HfSSe (Se-Hf-S upward) on HfSe<sub>2</sub>, AbC AcB stacked heterobilayer, bottom-up stacking notation, uppercase anions, strained into a commensurate 1×1 cell by optB86b-vdW (remark: not checked against measurements) → absolute VBM position (referenced to the vacuum above) -5.434 eV, conduction band minimum relative to the top vacuum level -5.121 eV
substitutional Rh at a top-layer Si site of the Si/Ti-terminated TiSi(210) surface, unit-cell axes b < c < a by RPBE on rescaled rev-vdW-DF2 geometries (remark: the same calculation in rev-vdW-DF2 missed its lab check on pure metals) → ΔE<sub>sub</sub> (Rh from Rh(s), Si to Si(s)) 0.94 eV, energy of the impurity at this site relative to the same kind of site 5.0 Å deep (negative means more stable here) 0.09 eV
amorphous indium gallium oxide with an atomic In:Ga ratio of 1:2, In atom (neighbours O at 2.04, 2.07, 2.14, 2.18 and 2.38 Å; nearest metal Ga at 2.91 Å; 3.25 Å from the defect) at an O vacancy (charge +2; the missing O was bonded to 1 In and 2 Ga; nearest metals Ga at 2.1 Å, Ga at 2.4 Å, Ga at 2.8 Å, In at 3.2 Å and Ga at 3.4 Å) by LAK on r2SCAN geometries (remark: such values missed their lab check, which had only other elements; a learned potential made the glass; includes a lasting rearrangement of the glass) → ¹¹⁵In nuclear quadrupole coupling constant (C_Q) 420 MHz, asymmetry parameter of the nuclear quadrupole interaction 0.63
TaN(100) (cubic, clean, distorted), surface N atom (bonded to 5 Ta, and to W of the adsorbate; 0.6 Å below the adsorbate-free surface's top heavy atom) beside intact adsorbed WCl5, adsorbed at a surface density of 0.65 × 10¹⁴ per cm² by RPBE ΔSCF on r2SCAN+rVV10 geometries (remark: its lab check passed, but had no case like this; the thin slab distorts; the surface is metastable, as it has a lower form; the slab is probably too thin, so it may be 0.4 eV off) → N 1s core-level binding energy relative to E<sub>F</sub> (calibrated against one experimental peak) 398.04 eV, binding energy offset of the nitrogen 1s photoemission peak from the substrate's own peak -0.41 eV
interstitial O near the interface of SiO<sub>2</sub> on Si<sub>0.5</sub>Ge<sub>0.5</sub>(001) strained to Si, site in a-SiO<sub>2</sub> at 0.3 Å from interface no. 1, coordinated by 2 Si in the 0 state and by 2 Si in the -2 state by TASK (remark: one site in one model; its rebonding leaves an atom further out short of a bond; the same calculation in HSE06 missed its lab check) → spacing of the (q/q−1) and (q+1/q) charge transition levels, U_eff = ε(q/q−1) − ε(q+1/q), at q = -1 -2.76 eV
an O vacancy with added 2 H near the interface of amorphous Al2O3 on β-Ga2O3(-201), 0.7 Å into the amorphous Al2O3 from interface 2 by DFT-HSE06 (remark: one site in one model; the passivant doesn't stay bonded at the defect; its depth differs with its charge) → total spin magnetization in charge state +3 1 Bohr magnetons, largest Hirshfeld atomic magnetic moment, on Ga, in charge state +3 0.22 Bohr magnetons
amorphous SiO<sub>2</sub> with an orthorhombic Hf<sub>0.5</sub>Zr<sub>0.5</sub>O<sub>2</sub>(100) overlayer, O atom (bonded to 1 N at 1.21 Å and 1 Zr at 2.35 Å with an angle of 82°; bonded to the added N; 0.6 Å into the amorphous SiO2 from the interface) at an O vacancy with added N (charge +3; spin moment 2 μB; 0.1 Å into the orthorhombic Hf0.5Zr0.5O2 from the interface) in a stack by DFT-HSE06 (remark: one small model of the interface; the alloy is an ordered stand-in; includes a wider rearrangement of the stack; atoms move off their sites) → IAO-derived net atomic charge q(O) in the ground state -0.16 e
(0001) surface of β-Si<sub>3</sub>N<sub>4</sub> bearing 6.0 NH<sub>2</sub> and 6.0 NH per square nanometer, band of the antisymmetric N-H stretch of NH2 bonded to Hf (the higher in wavenumber of 2 such; one mode per cell) at the reacting site after the step N-H* + N-Hf(NH2)3* → (N)2Hf(NH2)2* + NH3 (earlier: HfCl4 binds at N-H and loses Cl as HCl, then NH3 replaces the grafted group's Cl with NH2, releasing HCl (three times)), cell area 1.5 nm² by r2SCAN+rVV10 (remark: the product may have lower forms) → mean internuclear distance r of the bonds taking part in the stretch 1.011 Å, Cartesian force constant of the bonded pair projected onto the bond axis 42.0 eV/Å²
Ga-substituted Si<sub>3</sub>Ge (P-4m2, 0.694% of Si atoms replaced, dopant density 2.5×10²⁰ cm⁻³), chemically ordered alloy, neutral supercell dopants, site coordinated by 2 Si + 2 Ge, host r2SCAN lattice constants, mm2 site symmetry, SOC neglected by LAK on r2SCAN geometries (remark: the same calculation in HSE06 missed its lab check; another form is close in energy, and other methods may prefer it) → Drude optical mass parallel to c for the rigid valence bands of the undoped host with the same number of holes 0.330 m0, optical (conductivity) effective mass of holes normal to the c axis (undoped host, RBA, same carrier density) 0.332 m0
bare Rh(111), ordered monolayer of the amine C6H7N (R-NH2 → RNH2*, R = phenyl), 4.02 molecules per nm², 2 per cell by optB88-vdW on rev-vdW-DF2 geometries (remark: not checked against measurements) → SAM formation energy per molecule vs the unfunctionalized surface and gas-phase precursor (negative if exothermic) -1.30 eV
hydroxyl-covered (0001) face of alpha-Al<sub>2</sub>O<sub>3</sub> bearing 15.3 bridged OH groups per square nanometre, C atom (in C4H13AlN; bonded to 3 H and N; one of 2 alike) of the adsorbed product of the step O-H* + AlH3(NEtMe2) → O-AlH2(NEtMe2)* + H2, adsorbed at a surface density of 0.73 × 10¹⁴ per cm² by r2SCAN ΔSCF on r2SCAN+rVV10 geometries (remark: not checked against measurements; the product may have lower forms) → core-level C 1s binding-energy shift (relative to C bonded to 3 H and N in gaseous AlH3(NEtMe2)) -1.81 eV, initial-state part of the C 1s shift (relative to C bonded to 3 H and N in gaseous AlH3(NEtMe2)) -0.94 eV, final-state (screening) part of the C 1s shift (relative to C bonded to 3 H and N in gaseous AlH3(NEtMe2)) -0.87 eV
Ti2N [P42/mnm], interstitial P, P takes a site of N and pushes that atom out, under 1 bar of P2, if no compound forms by PBEsol on rescaled r2SCAN geometries (remark: not checked against measurements; the lowest interstitial has a host atom off its site, which may take a high barrier to reach; in the undisturbed crystal it would dissolve less, bind to vacancies more strongly and perhaps move faster) → log₁₀ c<sub>eq</sub> (dissolved P atoms per host atom, T = 800 °C) -2.6
heavily doped InGaZnO<sub>4</sub> (R3m) in which 1.4×10²¹ vanadium atoms per cm³ replace 11.1% of the indium atoms, crystal with Ga and Zn in separate layers, periodic array of neutral dopants, at the undoped r2SCAN lattice, a competing form, site symmetry m by DFT-r2SCAN (remark: not checked against measurements) → energy relative to the preferred form with site symmetry m 0.03 eV, ⟨d<sub>NN</sub>⟩ around V 2.075 Å, shortest V nearest-neighbor distance 2.056 Å, max. V NN distance 2.084 Å, deviation of the vanadium position from the ideal site 0.01 Å, total magnetic moment per dopant 2 Bohr magnetons
Ti-substituted Si<sub>3</sub>Ge (P-4m2, 6.25% of Ge atoms replaced, dopant density 7.5×10²⁰ cm⁻³), ordered alloy supercell, periodic charge-neutral doping, pristine r2SCAN lattice constants, SOC not included by TASK on r2SCAN geometries (remark: not checked against measurements) → energy of the conduction valley at 0.33 of the way from Γ to Z relative to the band edge in the undoped host 0.254 eV
gaseous CoCl2(NHMe2), name: dichloro(dimethylamine)cobalt by binary-encounter-Bethe (BEB) theory on Hartree-Fock orbitals with an ωB97M-V threshold (remark: not checked against measurements) → total electron ionization cross section at 10 eV 0.0116 Å², total electron ionization cross section at 12 eV 0.280 Å², total electron ionization cross section at 15 eV 2.06 Å²
diamond cubic Si [Fd-3m], Se on Si's site next to interstitial O, charge +1, spin 1/2, about Cs symmetry, nucleus: Se with 4 Si at 2.43 to 2.59 Å, part of the defect, 2.59 Å from the atom with the most spin by DD-PBE0 on HSE06 geometries (remark: probably depends on the cell's size) → net unpaired spin inside the atomic Voronoi polyhedron 0.033 electrons
first transition state for oxidising the In-P bond of the cluster In(OH)<sub>2</sub>(H<sub>2</sub>O)-PH<sub>2</sub> (modelling InP) with H<sub>2</sub>O<sub>2</sub> in water, 6 further explicit waters, etchant at 1 mol/L, multistep oxidation; at this point: In-O forms and 2 H transfers by B3LYP-D4/C-PCM → In(central)–P(leaving) bond length 2.537 Å, imaginary frequency magnitude 572 cm⁻¹, indium–oxygen separation along the forming bond 2.631 Å, attack angle relative to the bond to the leaving group 173 degrees
H(ads) on CoSi(100) with Co/Si termination and 6.0 I(ads) per nm² already present, surface cell area 1.17 nm² by rev-vdW-DF2 → net Bader charge of the adsorbate -0.20 e, work function shift upon adsorption -0.03 eV, highest harmonic vibrational frequency of the adsorbate 1305 cm⁻¹
amorphous indium zinc oxide with an atomic In:Zn ratio of 2:1, 96 O atoms, pristine structure from quench run 3 by DFT-r2SCAN (remark: not checked against measurements; a learned potential made the glass) → O 1s XPS binding energy shift from the all-O average (initial-state approximation, mean of the 9 sites bonded to 2 In and 1 Zn) -0.21 eV, O 1s XPS binding energy shift from the all-O average (initial-state approximation, mean of the 14 sites bonded to 2 In and 2 Zn) 0.15 eV, mean initial-state 1s binding energy of the 11 O atoms bound to 3 In minus that of all O atoms -0.39 eV, O 1s XPS binding energy shift from the all-O average (initial-state approximation, mean of the 32 sites bonded to 3 In and 1 Zn) 0.10 eV, mean initial-state 1s binding energy of the 20 O atoms bound to 4 In minus that of all O atoms 0.06 eV, O 1s XPS binding energy shift from the all-O average (initial-state approximation, mean of the 3 sites bonded to 1 In and 2 Zn) -0.29 eV
alpha-quartz SiO2 [P3221], Hf on Si's site next to interstitial K, in its lowest form at each charge by DFT-r2SCAN (remark: depends on the cell's size; not checked against measurements) → algebraically smallest eigenvalue of P<sub>ij</sub>, the elastic dipole tensor, in the +1 charge state with E<sub>F</sub> at the valence-band edge (positive if the crystal expands) 4.7 eV, intermediate principal double-force moment of the defect (elastic dipole, positive = expansive), charge +1, Fermi level at the top of the valence band 11.0 eV, maximum principal elastic dipole, charge +1, E<sub>F</sub> − E<sub>VBM</sub> = 0 (positive for expansion) 20.2 eV
wurtzite AlN [P63mc], Li on Al's site next to Zn on Al's site, charge -1, spin 1, about Cs symmetry, nucleus: Li with 4 N at 1.92 to 2.23 Å, part of the defect, 2.23 Å from the atom with the most spin by r2SCAN on HSE06 geometries → isotropic HFCC of ⁷Li -7.03 MHz, axial component b of the ⁷Li hyperfine tensor (A∥ = A<sub>iso</sub> + 2b) -1.60 MHz, e²qQ/h for ⁷Li 0.36 MHz, net unpaired spin inside the atomic Voronoi polyhedron 0.061 electrons
AlClF(a) → AlCl(a) + F(a) on the Al-terminated (10-11) face of Ni<sub>2</sub>Al<sub>3</sub> by rev-vdW-DF2 → Al-F bond length in the transition state (breaking bond) 2.76 Å, ν<sub>imag</sub> of the transition state (magnitude, slab frozen) 34 cm⁻¹, ZPE difference between transition state and initial state -0.01 eV
clean NiSi(010) (Pnma setting, b the shortest axis), C atom (bonded to H and 2 C, and to Si of the surface) of intact adsorbed Ru(EtCp)2, adsorbed at a surface density of 0.44 × 10¹⁴ per cm² by r2SCAN on r2SCAN+rVV10 geometries (remark: the thin slab distorts; the surface is metastable, as it has a lower form; partly dissociated, with a bond stretched by over 18%) → ground-state partial charge on C from Bader analysis -0.57 e, C Bader charge (core-hole state, incl. hole charge) -1.34 e, number of electrons gained by the adsorbate on core-hole formation from Bader analysis, which overestimates the charge transfer 0.62
bare monoclinic ZrO2(-111), band of the umbrella of CH3 bonded to Si (3 modes per cell) at the reacting site after the step SiMe3(NMe2) → SiMe3* + NMe2*, 1.3 nm² cell by r2SCAN+rVV10 (remark: not checked against measurements; the product may have lower forms) → out-of-plane IR intensity per cell 14 km/mol